Computed values

* PbBeF₄ [Pnma, No. 62]: HSE06 theoretical band gap 6.72 eV
* Lu₂WO₆ [C2/c, No. 15]: HSE06 theoretical band gap 3.90 eV
* Nb10Ga6C [P-31m]: r2SCAN reflectance (450 nm) 51 %, reflectance (550 nm) 55 %, reflectance (633 nm) 58 %, reflectance (650 nm) 58 %
* Au5In [Cmmm]: r2SCAN field gradient Vzz (In) 0.91 ×10²¹ V/m², field gradient's asymmetry (In) 0.86, quadrupole coupling size (In) 17.0 MHz, highest NQR line (In) 2.65 MHz
* Ir₅AuZn₆ [Immm, No. 71]: r2SCAN interband ε2 (3 eV) 11, interband ε2 (5 eV) 6.1
* Mg5WRh6 [Immm]: r2SCAN theoretical band gap 0.00 eV
* SrCa₂CuF₈ [P1̄, No. 2]: r²SCAN+U mean Bader charge (Sr) 1.71 e, mean Bader charge (Ca) 1.70 e, mean Bader charge (Cu) 1.42 e, mean Bader charge (F) -0.82 e
* BaPdZnSn₂ [P4/nmm, No. 129]: r2SCAN electrons per atom (filled shells, Ba 5p) 6.0, band centre from the Fermi level (filled shells, Ba 5p) -13.52 eV, electrons per atom (filled shells, Pd 4d) 9.4, band centre from the Fermi level (filled shells, Pd 4d) -3.22 eV, electrons per atom (filled shells, Zn 3d) 10, band centre from the Fermi level (filled shells, Zn 3d) -7.38 eV
* YZnSi [P6₃/mmc, No. 194]: r2SCAN mean interband ε2 from 800 to 2500 nm 8.1
* Ca₅Zn₂Ga [I4/mcm, No. 140]: r2SCAN volume 29.1 Å³/atom
* ScMo₂O₇F [P2/c, No. 13]: r2SCAN field gradient Vzz (Sc) -1.06 ×10²¹ V/m², field gradient's asymmetry (Sc) 0.85, quadrupole coupling size (Sc) 5.65 MHz, highest NQR line (Sc) 1.12 MHz, field gradient Vzz (Mo) -10.3 ×10²¹ V/m², field gradient's asymmetry (Mo) 0.75
* BaSrCaAu₂ [C2/m, No. 12]: r2SCAN states at the Fermi level per eV per atom of its element (Ba 5d) 0.64, states at the Fermi level per eV per atom of its element (Sr 4d) 0.50, states at the Fermi level per eV per atom of its element (Ca 3d) 0.36, states at the Fermi level per eV per atom of its element (Au 5d) 0.023
* MgNb₂Ru₅B₂ [P4/mbm, No. 127]: r2SCAN permittivity at 633 nm (ε1) 14, permittivity at 633 nm (ε2) 30
* ordered Hf₀.₅Ti₀.₅F₃ [R3̄m, No. 166]: r²SCAN+U Curie Weiss temperature -11 K
* Na₂CrO₄ [Cmcm, No. 63]: r2SCAN gap slope with pressure -2.8 meV/GPa, theoretical gap slope with log volume 0.12 eV, theoretical least direct gap slope with log volume 0.12 eV, hydrostatic bulk modulus 43.7 GPa
* MgZrAu [P6̄2m, No. 189]: r2SCAN interband ε2 (0.5 eV) 44, interband ε2 (0.75 eV) 38, interband ε2 (1 eV) 40, interband ε2 (1.25 eV) 36, interband ε2 (1.5 eV) 28, interband ε2 (2 eV) 19